Simulation summary

Calculations on AlIn3Se4 in Pm-3m with MACE-MPA-0 (machine-learned potential) yield a Hill-averaged shear modulus G_H of 18.18 GPa, an E_VRH of 46.08 GPa, a maximum zone-centre vibrational frequency of the computational cell of 139.5 1/cm, a ν_H of 0.267, a longitudinal wave velocity of the polycrystalline aggregate of 3.156 km s⁻¹ and a transverse sound velocity v_t of the polycrystalline aggregate of 1.779 km s⁻¹.

With MACE-MPA-0 (machine-learned potential), we obtain for OsNbP in F-43m a Hill-averaged shear modulus G_H of 28.36 GPa, an E_VRH of 81.65 GPa, an elastic stiffness constant C11 of 261.0 GPa, an elastic stiffness constant C12 of 208.6 GPa, an elastic stiffness constant C44 of 29.86 GPa and a ν_H of 0.440.

Calculations on AlInPSb in Cm with SevenNet-l3i5 (machine-learned potential) yield a Hill-averaged shear modulus G_H of 24.98 GPa, an E_VRH of 65.00 GPa, a maximum zone-centre vibrational frequency of the computational cell of 383.0 1/cm, a mixing energy relative to Al2PSb and In2PSb in the Cm structure of -19.81 meV per atom, a ν_H of 0.301 and a Vickers hardness H_V from an empirical formula of 3.772 GPa.

With SevenNet-0 (machine-learned potential), we obtain for ordered Mg0.75Hg0.25O in P4/nmm a Hill-averaged shear modulus G_H of 46.41 GPa, an E_VRH of 125.2 GPa, an elastic stiffness constant C11 of 226.8 GPa, an elastic stiffness constant C12 of 73.53 GPa, an elastic stiffness constant C13 of 114.5 GPa and an elastic stiffness constant C33 of 184.0 GPa.

With PET-OMAD-S (machine-learned potential), we obtain for IrPtZr2Si2 in Pmn2_1 a Hill-averaged shear modulus G_H of 96.20 GPa, an E_VRH of 246.1 GPa, a ν_H of 0.279, a longitudinal wave velocity of the polycrystalline aggregate of 5.368 km s⁻¹, a transverse sound velocity v_t of the polycrystalline aggregate of 2.971 km s⁻¹ and a Debye temperature from elastic constants of 391.9 K.

Calculations on InLiO2 in R-3m with PBEsol+D3 yield a Hill-averaged shear modulus G_H of 54.77 GPa, an E_VRH of 139.6 GPa, an elastic stiffness constant C11 of 243.7 GPa, an elastic stiffness constant C12 of 85.75 GPa and an elastic stiffness constant C13 of 44.06 GPa.

With MACE-MPA-0+D3(BJ) (machine-learned potential), we obtain for BaO4Br2 in Ccce a Hill-averaged shear modulus G_H of 14.60 GPa, an E_VRH of 36.41 GPa, a ν_H of 0.247, a longitudinal wave velocity of the polycrystalline aggregate of 3.231 km s⁻¹, a transverse sound velocity v_t of the polycrystalline aggregate of 1.873 km s⁻¹ and a Debye temperature from elastic constants of 225.8 K.

With DFT (r2SCAN), we obtain for stishovite (SiO2) in P42/mnm a Hill-averaged shear modulus G_H of 228.1 GPa, an E_VRH of 550.2 GPa, an elastic stiffness constant C11 of 457.1 GPa, an elastic stiffness constant C12 of 206.0 GPa and an elastic stiffness constant C13 of 194.0 GPa. In the lab, it shows a shear modulus of 220.3 GPa (stishovite), a Young's modulus of 536.2 GPa (stishovite), a C11 of 453 GPa (stishovite (rutile structure), 298 K), a C12 of 211 GPa (stishovite (rutile structure), 298 K) and a C13 of 203 GPa (stishovite (rutile structure), 298 K).

Calculations on AlNaSe2O8 in C2/m with DFT-PBEsol yield a Hill-averaged shear modulus G_H of 29.87 GPa, an E_VRH of 71.69 GPa, a ν_H of 0.200, a longitudinal wave velocity of the polycrystalline aggregate of 4.700 km s⁻¹ and a transverse sound velocity v_t of the polycrystalline aggregate of 2.879 km s⁻¹.

With PET-OMat-S (machine-learned potential), we obtain for OsTaLiSi in F-43m a Hill-averaged shear modulus G_H of 100.7 GPa, an E_VRH of 258.8 GPa, an elastic stiffness constant C11 of 283.5 GPa, an elastic stiffness constant C12 of 160.0 GPa, an elastic stiffness constant C44 of 139.7 GPa and a ν_H of 0.286.

With PET-OMAD-S (machine-learned potential), we obtain for PdTaSi in Pnma a Hill-averaged shear modulus G_H of 77.07 GPa, an E_VRH of 205.3 GPa, a ν_H of 0.332, a longitudinal wave velocity of the polycrystalline aggregate of 5.075 km s⁻¹, a transverse sound velocity v_t of the polycrystalline aggregate of 2.547 km s⁻¹ and a Debye temperature from elastic constants of 347.2 K.

With DFT-PBEsol, we obtain for HgAgCuGeS3Te in P1 a Hill-averaged shear modulus G_H of 19.87 GPa, an E_VRH of 53.67 GPa, a maximum zone-centre vibrational frequency of the computational cell of 350.8 1/cm, a mixing energy relative to Ag2HgGeS3Te and Cu2HgGeS3Te in the Cm structure of -0.951 meV per atom, a ν_H of 0.350 and a longitudinal wave velocity of the polycrystalline aggregate of 3.763 km s⁻¹.

Calculations on Sn4NiRu in R-3m with PET-OMat-S (machine-learned potential) yield a Hill-averaged shear modulus G_H of 32.31 GPa, an E_VRH of 85.85 GPa, an elastic stiffness constant C11 of 119.8 GPa, an elastic stiffness constant C12 of 63.96 GPa, an elastic stiffness constant C13 of 63.26 GPa and an elastic stiffness constant C33 of 129.6 GPa.

Calculations on GaAsTe2 in R-3m with PET-OMat-S (machine-learned potential) yield a Hill-averaged shear modulus G_H of 25.79 GPa, an E_VRH of 65.13 GPa, an elastic stiffness constant C11 of 86.44 GPa, an elastic stiffness constant C12 of 24.74 GPa, an elastic stiffness constant C13 of 35.11 GPa and an elastic stiffness constant C33 of 54.78 GPa.

Calculations on GaPtHfLi in F-43m with MACE-MPA-0 (machine-learned potential) yield a Hill-averaged shear modulus G_H of 62.20 GPa, an E_VRH of 165.9 GPa, an elastic stiffness constant C11 of 203.0 GPa, an elastic stiffness constant C12 of 148.1 GPa, an elastic stiffness constant C44 of 106.5 GPa and a ν_H of 0.334.

With SevenNet-0 (machine-learned potential), we obtain for CdBa3N2O in P4/mmm a Hill-averaged shear modulus G_H of 23.11 GPa, an E_VRH of 60.09 GPa, an elastic stiffness constant C11 of 69.28 GPa, an elastic stiffness constant C12 of 32.06 GPa, an elastic stiffness constant C13 of 38.23 GPa and an elastic stiffness constant C33 of 107.1 GPa.

Calculations on MgTeO4 in I-4 with DFT-PBEsol yield a Hill-averaged shear modulus G_H of 5.62 GPa, an E_VRH of 14.18 GPa, an elastic stiffness constant C11 of 23.97 GPa, an elastic stiffness constant C12 of -1.23 GPa and an elastic stiffness constant C13 of 7.54 GPa.

With PET-OMat-S (machine-learned potential), we obtain for NbAlO4 in C2/c a Hill-averaged shear modulus G_H of 57.15 GPa, an E_VRH of 157.0 GPa, a ν_H of 0.374, a longitudinal wave velocity of the polycrystalline aggregate of 7.468 km s⁻¹, a transverse sound velocity v_t of the polycrystalline aggregate of 3.354 km s⁻¹ and a Debye temperature from elastic constants of 522.5 K.

With MACE-MPA-0 (machine-learned potential), we obtain for TaFe4Pd in F-43m a Hill-averaged shear modulus G_H of 98.15 GPa, an E_VRH of 254.3 GPa, an elastic stiffness constant C11 of 321.9 GPa, an elastic stiffness constant C12 of 149.7 GPa, an elastic stiffness constant C44 of 107.1 GPa and a ν_H of 0.295.

With PET-MAD-S 1.6 (machine-learned potential), we obtain for Ca4N2HCl in R-3m a Hill-averaged shear modulus G_H of 35.61 GPa, an E_VRH of 85.23 GPa, an elastic stiffness constant C11 of 131.9 GPa, an elastic stiffness constant C12 of 31.46 GPa, an elastic stiffness constant C13 of 29.45 GPa and an elastic stiffness constant C33 of 42.10 GPa.

With PET-OMat-S (machine-learned potential), we obtain for Pt3Pd3Co2 in Fmmm a Hill-averaged shear modulus G_H of 73.17 GPa, an E_VRH of 193.6 GPa, a maximum zone-centre vibrational frequency of the computational cell of 235.5 1/cm, a ν_H of 0.323, a longitudinal wave velocity of the polycrystalline aggregate of 4.372 km s⁻¹ and a transverse sound velocity v_t of the polycrystalline aggregate of 2.234 km s⁻¹.

With PET-OMAD-S (machine-learned potential), we obtain for InAlPAs in P-4m2 a Hill-averaged shear modulus G_H of 32.25 GPa, an E_VRH of 83.44 GPa, an elastic stiffness constant C11 of 119.4 GPa, an elastic stiffness constant C12 of 31.15 GPa, an elastic stiffness constant C13 of 52.67 GPa and an elastic stiffness constant C33 of 94.21 GPa.

With PET-OMAD-S (machine-learned potential), we obtain for Au3Pt in P4/mmm a Hill-averaged shear modulus G_H of 26.58 GPa, an E_VRH of 76.11 GPa, an elastic stiffness constant C11 of 236.1 GPa, an elastic stiffness constant C12 of 149.4 GPa, an elastic stiffness constant C13 of 174.6 GPa and an elastic stiffness constant C33 of 201.3 GPa.

Calculations on RhTa3Hf2 in R-3m with SevenNet-l3i5 (machine-learned potential) yield a Hill-averaged shear modulus G_H of 31.37 GPa, an E_VRH of 88.35 GPa, an elastic stiffness constant C11 of 207.5 GPa, an elastic stiffness constant C12 of 131.3 GPa, an elastic stiffness constant C13 of 137.6 GPa and an elastic stiffness constant C33 of 215.4 GPa.

With PET-OMAD-S (machine-learned potential), we obtain for Ga3Y6Mg2Si in I4mm a Hill-averaged shear modulus G_H of 25.79 GPa, an E_VRH of 67.23 GPa, a maximum zone-centre vibrational frequency of the computational cell of 250.3 1/cm, a mixing energy relative to MgY3Ga2 and MgY3Si2 in the P4/mmm structure of -8.096 meV per atom, a ν_H of 0.303 and a longitudinal wave velocity of the polycrystalline aggregate of 4.317 km s⁻¹.

With PET-OMAD-S+D3(BJ) (machine-learned potential), we obtain for Al2SSe2 in Cc a Hill-averaged shear modulus G_H of 24.99 GPa, an E_VRH of 61.91 GPa, a ν_H of 0.238, a longitudinal wave velocity of the polycrystalline aggregate of 4.479 km s⁻¹, a transverse sound velocity v_t of the polycrystalline aggregate of 2.625 km s⁻¹ and a Debye temperature from elastic constants of 307.7 K.

With SevenNet-l3i5 (machine-learned potential), we obtain for MgLu3O in Pmmm (remark: doubtful: it relaxed to a cell whose proportions differ from the given one's by over 8%) a Hill-averaged shear modulus G_H of 33.96 GPa, an E_VRH of 89.65 GPa, a ν_H of 0.320, a longitudinal wave velocity of the polycrystalline aggregate of 3.742 km s⁻¹, a transverse sound velocity v_t of the polycrystalline aggregate of 1.924 km s⁻¹ and a Debye temperature from elastic constants of 234.5 K.

With DFT-PBEsol, we obtain for CsRbHOI in Cm a Hill-averaged shear modulus G_H of 4.62 GPa, an E_VRH of 12.36 GPa, a ν_H of 0.339, a longitudinal wave velocity of the polycrystalline aggregate of 2.222 km s⁻¹, a transverse sound velocity v_t of the polycrystalline aggregate of 1.097 km s⁻¹ and a Debye temperature from elastic constants of 116.3 K.

With DFT-PBEsol, we obtain for GaAl4CuO8 in R3m a Hill-averaged shear modulus G_H of 80.08 GPa, an E_VRH of 211.9 GPa, a maximum zone-centre vibrational frequency of the computational cell of 769.3 1/cm, a mixing energy relative to CuGa5O8 and CuAl5O8 in the F-43m structure of 14.93 meV per atom, a ν_H of 0.323 and a longitudinal wave velocity of the polycrystalline aggregate of 8.138 km s⁻¹.

With DFT-PBEsol, we obtain for YGaF6 in R-3 a Hill-averaged shear modulus G_H of 19.50 GPa, an E_VRH of 33.90 GPa, an elastic stiffness constant C11 of 35.09 GPa, an elastic stiffness constant C12 of -22.30 GPa and an elastic stiffness constant C13 of 6.22 GPa.

Calculations on In2CuAgTe4 in I-42m with PET-OMat-S (machine-learned potential) yield a Hill-averaged shear modulus G_H of 15.39 GPa, an E_VRH of 40.90 GPa, an elastic stiffness constant C11 of 52.76 GPa, an elastic stiffness constant C12 of 34.22 GPa, an elastic stiffness constant C13 of 33.35 GPa and an elastic stiffness constant C33 of 50.88 GPa.

Calculations on ordered Zn0.25Cd0.75S0.25Te0.75 in Cm with Stillinger-Weber (force field) yield a Hill-averaged shear modulus G_H of 23.55 GPa, an E_VRH of 61.18 GPa, a maximum zone-centre vibrational frequency of the computational cell of 392.3 1/cm, a mixing energy relative to Zn4STe3 and Cd4STe3 in the I-42m structure of 6.903 meV per atom, a ν_H of 0.299 and a longitudinal wave velocity of the polycrystalline aggregate of 3.810 km s⁻¹.